Computed values

| Crystal | Space group | Case | Functional | Remark | Smallest-magnitude principal value of the ⁷⁵As hyperfine tensor [MHz] | Arsenic-75 hyperfine tensor eigenvalue with the middle absolute value [MHz] | Arsenic-75 hyperfine tensor eigenvalue with the largest absolute value [MHz] |
|---|---|---|---|---|---|---|---|
| zincblende GaAs | F4̄3m | Mn-for-Ga substitution, charge 0, spin 2, about C3v symmetry, nucleus: As with 4 Ga at 2.44 to 2.45 Å, 6.21 Å from the atom with the most spin, mean of 6 alike | DFT-HSE06 | the isotropic part lacks core polarization; in a test radical the isotropic part was over 25% off the all-electron value | 3.96 | 4.67 | 5.68 |